Calculated properties

compound & space group & method & average bond length from W to its 6 closest atoms [Å] \\
\hline
O$_{8}$SnW$_{3}$ & Immm & PBEsol & 2.015 \\